Simulation summary

product-side complex on the gas-phase ligand-exchange pathway from ZrH$_3$F + SiH$_4$ to ZrH$_4$ + SiH$_3$F, spin multiplicity 1
functional: PBE0-D3(BJ)//ωB97X-D3(BJ)
remark: not checked against measurements
ΔH_298 with respect to the isolated reactants: 46.2 kJ mol⁻¹

reactant complex of the gas-phase protolysis TaHCp2(OH)2 + H2O → TaCp2(OH)3 + H2, spin multiplicity 1
functional: PW6B95-D3(BJ)//ωB97X-D3(BJ)
remark: not checked against measurements
ΔH_298 with respect to the isolated reactants: -31.2 kJ mol⁻¹

initial complex of In(C$_2$H$_5$)(CH$_3$)$_2$ with Zn(C$_2$H$_5$)$_2$ on the gas-phase ligand-exchange pathway to In(C$_2$H$_5$)$_2$(CH$_3$) + Zn(C$_2$H$_5$)(CH$_3$), spin multiplicity 1
functional: PBE0-D3(BJ)//ωB97X-D3(BJ)
remark: not checked against measurements
ΔH_298 with respect to the isolated reactants: -26.6 kJ mol⁻¹

intermediate of the gas-phase reaction Hf(N(CH3)2)3Cp + cyclo[NHSiH2NHSiH2] → Hf(NHSiH2NHSiH2N(CH3)2)(N(CH3)2)2Cp, singlet, with both the old and the new bonds, off the path; second reactant: a molecular model of a silazane ring of two Si; surface modeled: silicon nitride
functional: ωB97M-V//ωB97X-D3(BJ)
remark: not checked against measurements; a structure keeps a stray imaginary mode
ΔH_298 with respect to the isolated reactants: -61.4 kJ mol⁻¹

pre-reaction complex of the gas-phase protolysis Hf(NH$_2$)$_2$I$_2$ + NH$_3$ → Hf(NH$_2$)$_3$I + HI, spin multiplicity 1
functional: PW6B95-D3(BJ)//ωB97X-D3(BJ)
remark: not checked against measurements
ΔH_298 with respect to the isolated reactants: -79.9 kJ mol⁻¹

pre-reaction complex of the gas-phase protolysis Ta(OH)$_2$Cl$_3$ + H$_2$O → Ta(OH)$_3$Cl$_2$ + HCl, spin multiplicity 1
functional: r²SCAN-D4//ωB97X-D3(BJ)
remark: not checked against measurements
ΔH_298 with respect to the isolated reactants: -73.7 kJ mol⁻¹

reactant complex of the gas-phase oxidative addition Ru(cod)(CO)2 + HCl → RuH(cod)Cl(CO)2, singlet; cod: 1,5-cyclooctadiene
functional: PBE0-D3(BJ)//ωB97X-D3(BJ)
remark: not checked against measurements
ΔH_298 with respect to the isolated reactants: -35.9 kJ mol⁻¹

product-side complex on the gas-phase ligand-exchange pathway from Sn(CH$_3$)$_4$ + BH$_3$ to SnH(CH$_3$)$_3$ + BH$_2$CH$_3$, spin multiplicity 1
functional: PBE0-D3(BJ)//ωB97X-D3(BJ)
remark: not checked against measurements
ΔH_298 with respect to the isolated reactants: -91.0 kJ mol⁻¹

the reactant complex of the gas-phase ligand exchange Ni(tmeda)Cl2 + Al(CH3)3 → Ni(tmeda)(CH3)Cl + Al(CH3)2Cl, triplet; tmeda: tetramethylethylenediamine
functional: PW6B95-D3(BJ)//ωB97X-D3(BJ) (ωB97X-V for some structures)
remark: not checked against measurements
ΔH_298 with respect to the isolated reactants: -77.7 kJ mol⁻¹

reactant complex for gas-phase oxidative addition of HBr to PtCl2(CO) to give PtHBrCl2(CO), spin multiplicity 1
functional: r²SCAN-D4//ωB97X-D3(BJ)
remark: not checked against measurements
ΔH_298 with respect to the isolated reactants: -81.5 kJ mol⁻¹

reactant complex of the gas-phase abstraction Rh(Me-amd)(CO)2 + O → Rh(CH3NC(CH3)NCH2)(CO)2 + OH, triplet; Me-amd: N,N'-dimethylacetamidinate
functional: PW6B95-D3(BJ)//ωB97X-D3(BJ)
remark: not checked against measurements
ΔH_298 with respect to the isolated reactants: -97.2 kJ mol⁻¹

pre-reaction complex of the gas-phase protolysis In(CH$_3$)$_3$ + PH$_3$ → In(CH$_3$)$_2$(PH$_2$) + CH$_4$, spin multiplicity 1
functional: PBE0-D3(BJ)//ωB97X-D3(BJ)
remark: not checked against measurements
ΔH_298 with respect to the isolated reactants: -31.1 kJ mol⁻¹

the reactant complex of the gas-phase ligand exchange HfH2I2 + SiH4 → HfH3I + SiH3I, singlet
functional: ωB97M-V//ωB97X-D3(BJ)
remark: not checked against measurements
ΔH_298 with respect to the isolated reactants: -34.4 kJ mol⁻¹

pre-reaction complex of the gas-phase protolysis W(NH$_2$)$_3$Cl$_2$ + NH$_3$ → W(NH$_2$)$_4$Cl + HCl, spin doublet
functional: PBE0-D3(BJ)//ωB97X-D3(BJ)
remark: not checked against measurements; strong spin-orbit coupling is left out
ΔH_298 with respect to the isolated reactants: -69.6 kJ mol⁻¹

pre-reaction complex of the gas-phase protolysis MoO(OH)$_2$Cl$_2$ + H$_2$O → MoO(OH)$_3$Cl + HCl, spin multiplicity 1
functional: ωB97M-V//ωB97X-D3(BJ)
remark: not checked against measurements
ΔH_298 with respect to the isolated reactants: -45.4 kJ mol⁻¹

the reactant complex of the gas-phase oxygen transfer WCp2 + N2O → WOCp2 + N2, triplet
functional: PBE0-D3(BJ)//ωB97X-D3(BJ)
remark: not checked against measurements; strong spin-orbit coupling is left out
ΔH_298 with respect to the isolated reactants: -8.7 kJ mol⁻¹